Calculated properties

r2SCAN+rVV10 gives Ca-Hf codoped zincblende Al0.75Sc0.25N with 4.17% and 4.17% of the cations replaced, respectively (cell and ions relaxed to zero stress, single Al32Sc12Hf2Ca2N48 SQS cell) (remark: not checked against measurements) an energy referenced to the wurtzite polymorph of 127.1 meV per formula unit.

LAK ΔSCF on r2SCAN geometries gives an In atom (neighbours O at 2.02, 2.03, 2.06 and 2.14 Å; nearest metal In at 3.22 Å; 2.37 Å from the defect) at an O vacancy (charge +2; the missing O was bonded to 4 In; nearest metals In at 2.2 Å, In at 2.4 Å, In at 2.5 Å, In at 2.5 Å and In at 3.0 Å) in amorphous indium gallium zinc oxide with an atomic ratio of In:Ga:Zn = 3:2:1 (remark: not checked against measurements; a learned potential made the glass; without the cell's charged background, about 0.2 eV higher per unit of positive charge) an In 3d core-level binding energy shift relative to the In average in the defect-free film of 0.45 eV.